Task: estimate the ωB97M-V//ωB97X-D3(BJ) result for gaseous ScCl2I (name: dichloroiodoscandium).
Answer: Sc 3d character of the excess-electron orbital in the relaxed anion 60 %, Sc 4s character of the excess-electron orbital in the relaxed anion 21 %, fraction of the relaxed anion's excess-electron orbital outside the occupied free-atom shells 19 % and √⟨r²⟩ of the excess-electron orbital at the anion's equilibrium structure 1.5 Å